Simulation summary

## Sc2WTe5 (P-1, No. 2)
r2SCAN+rVV10 results
ΔHf: -0.91 eV per atom

## Pt3Zn5Sn2 (R-3m, No. 166)
r2SCAN results
ΔHf: -0.45 eV per atom

## Rh2BeAl (P4/mmm, No. 123)
r2SCAN results
ΔHf: -0.94 eV per atom

## ZnHfRuO6 (P-1, No. 2)
r2SCAN results
ΔHf: -1.97 eV per atom

## Rb3S2F (P4/mmm, No. 123)
r2SCAN+rVV10 results
ΔHf: -1.66 eV per atom

## Be3SbP4 (P2_1/m, No. 11)
r2SCAN+rVV10 results
ΔHf: -0.28 eV per atom

## Bi2Mn2O7 (Fd-3m, No. 227)
r2SCAN results
ΔHf: -1.65 eV per atom

## In5BiSe (P3, No. 143)
r2SCAN+rVV10 results
ΔHf: -0.14 eV per atom

## CaBi2SiO6 (Cc, No. 9)
r2SCAN results
ΔHf: -2.27 eV per atom

## BiIrO3 (Pn-3, No. 201)
r2SCAN+rVV10 results
ΔHf: -0.92 eV per atom

## Cu2SnPS4F (Cmc2_1, No. 36)
r2SCAN+rVV10 results
ΔHf: -0.69 eV per atom

## Co2FeRuS5 (I-4)
r2SCAN+rVV10 results
ΔHf: -0.51 eV per atom

## MnAlF7 (Pmmn, No. 59)
r2SCAN+U results
ΔHf: -3.06 eV per atom

## RbBaNbO4 (Pnma, No. 62)
r2SCAN results
ΔHf: -2.88 eV per atom

## Sc3Zr3Si2P4S24Cl (P1, No. 1)
r2SCAN results
ΔHf: -1.13 eV per atom

## FeVF4 (Cmmm, No. 65)
r2SCAN+U results
ΔHf: -2.76 eV per atom

## Be(SCN)2 (C2, No. 5)
r2SCAN+rVV10 results
ΔHf: -0.06 eV per atom

## Mo3PN4 (P-6m2, No. 187)
r2SCAN+rVV10 results
ΔHf: -0.56 eV per atom

## TlYNbO2 (P3, No. 143)
r2SCAN results
ΔHf: -2.23 eV per atom

## Rh2SbTe6 (Pnnm, No. 58)
r2SCAN+rVV10 results
ΔHf: -0.31 eV per atom

## Zn2Sc2O5 (Cc)
r2SCAN results
ΔHf: -2.81 eV per atom

## Ca2Mg3ZnP4 (P-3m1, No. 164)
LAK results
ΔHf: -1.04 eV per atom

## VAg2As2 (P-4m2, No. 115)
r2SCAN+rVV10 results
ΔHf: 0.05 eV per atom

## Cu4FeGaRh4O11 (P3m1, No. 156)
r2SCAN+U results
ΔHf: -1.10 eV per atom